DFT results

HgMg4Se2Te3 (Imm2, #44) was studied in AM05, where its mean atomic volume equals 31.3 Å3/atom.
Ga4InCuSe8 (P-42m, #111) was studied in DFT (PBEsol), where its mean atomic volume equals 23.9 Å3/atom.
Within r2SCAN meta-GGA, ZrCaB4 (P6/mmm, #191) is found to have a mean atomic volume of 11.2 Å3/atom.
WTaB (Cmcm, #63) was studied in PET-MAD-S 1.6 (machine-learned potential), where its mean atomic volume equals 12.9 Å3/atom.
BaSiTe3 (C2/m) was studied in MGGAC, where its electron band mass equals 0.74 m_0.
Ir2Ti2Ca (I4/mmm, #139) was studied in DFT (PBEsol), where its density of states N(E) averaged over approximately E_F ± 0.2 eV equals 0.817 states/eV per atom, its Voigt–Reuss–Hill shear modulus equals 36.09 GPa, its VRH Young's modulus equals 99.61 GPa, its elastic tensor component C11 equals 162.6 GPa, its elastic tensor component C12 equals 128.2 GPa and its elastic tensor component C13 equals 112.2 GPa.
half-Heusler CdLiSb was studied in r2SCAN meta-GGA, where its mean atomic volume equals 24.9 Å3/atom.
InYLaGe (Amm2, #38) was studied in r²SCAN+SOC, where its mean atomic volume equals 27.8 Å3/atom.
ZnMg2HgSeTe3 (Amm2, #38) was studied in DFT (PBEsol), where its calculated energy band gap equals 0.42 eV.
CdAl4As4Te (R3m) was studied in AM05, where its hole conductivity effective mass (directional harmonic mean) equals 0.326 m_0.
Within HSE06+D3, SO2Cl2 (Fdd2, #43) (under 6 GPa pressure) is found to have a calculated minimum vertical band gap of 5.939 eV.
MoNa2O2Se2 (C2/c, #15) was studied in HSE06 hybrid DFT (remark: doubtful: it relaxed to a cell whose proportions differ from the given one's by over 8%), where its incompressibility equals 17 GPa.
Within r2SCAN meta-GGA, Nb2LaSrO6 (I-42m, #121) is found to have a mass density of 6.414 g/cc, a mean nearest-neighbour (NN) spacing of 2.156 Å, a lattice constant a of 5.673 Å, a lattice constant c of 8.179 Å and a mean Nb-site bond distance (CN = 6) of 2.040 Å.
Within HSE06 hybrid DFT, chalcopyrite ZnGeN2 (+0.5% biaxial strain parallel to (001)) is found to have a calculated minimum vertical band gap of 2.964 eV. In the lab, unstrained ZnGeN2 (Pna21) shows a band gap of 3.2 eV.
Within r2SCAN meta-GGA, Sn4CdPbS2Te4 (Cm) is found to have a mean atomic volume of 31.5 Å3/atom.
Within rVV10, AlInLa (P63/mmc, #194) is found to have a calculated energy band gap of 0.00 eV.
CdAt2 (I-42d) was studied in rev-vdW-DF2, where its incompressibility equals 11 GPa.
Within DFT (PBEsol), Pd2Ti (I4/mmm, #139) is found to have a mean atomic volume of 14.9 Å3/atom.
ZnBeSeTe (P3m1, #156) (under 1.5 GPa pressure) was studied in DFT-LDA, where its mean atomic volume equals 20.9 Å3/atom.
Within MACE-MPA-0 (machine-learned potential), Zn3Cd4S6Se (R3m, #160) is found to have a mean atomic volume of 24.1 Å3/atom.
In2Mg2S3Te2 (P-3m1, #164) was studied in rev-vdW-DF2, where its formation energy equals -0.86 eV atom⁻¹.
Within B3PW91, CsSbO2 (C2/c) is found to have a calculated energy band gap of 3.73 eV.
Within r²SCAN+D3(BJ)-ATM, CsBa2TaO5 (Immm) (on the lattice of RbBa2TaO5) is found to have a calculated energy band gap of 3.57 eV.
InSc3N4 (C2/m, #12) was studied in r2SCAN meta-GGA, where its calculated minimum vertical band gap equals 1.758 eV.